| crystal | space group | system | functional | remark | result |
|---|---|---|---|---|---|
| MoN | P3m1 | W on the Mo site (W_Mo), 1 of 18 replaced | r²SCAN | - | DOS near EF (about ±0.4 eV) 0.549 states/eV per atom |
| La2MnReIn10 | I4/mmm | - | GGA-PBEsol | - | DOS near EF (about ±0.4 eV) 0.614 states/eV per atom; spin polarization near the Fermi level -31.14 %; largest local magnetic moment (spin contribution) 3.219 μB; energy of mixing ΔE_mix (reference states: LaMnIn5 and LaReIn5, both in space group P4/mmm) -0.633 meV/atom |
| BaInTeO6 | P312 | (11-20) surface plane, film 8.2 angstroms in thickness | HISS | - | workfunction 8.1 eV |
| Ca4Sn3GeN8 | R-3m | neutral Ca vacancy (site 1 of 2), 32-atom cell | r²SCAN | - | total spin moment ms of the cell 1.969 μB; largest local magnetic moment (spin contribution) 0.161 μB |
| La2MnIr3Si4 | C222 | As on the Si site (As_Si) (site 3 of 3), 1 of 12 replaced | PBEsol+DMFT | - | largest long-lived d-shell local moment in the paramagnetic state 2.646 μB; max. instantaneous d moment 3.035 μB |
| sanmartinite (ZnWO4) | - | - | HISS | - | calculated maximum gap around the Fermi energy 5.258 eV; calculated occupied-unoccupied gap 5.258 eV |
| K4ZnSb2 | R-3m | (11-20) surface, 8.9 Å film | GGA-PBEsol | - | ionization potential 3.1 eV |
| Ba2Mg3AlGe4 | P-4m2 | neutral Ba vacancy, 30-atom cell, from the pure elements | optB88-vdW | doubtful: it includes the strain energy of another functional's geometry | formation energy E_f 2.7 eV |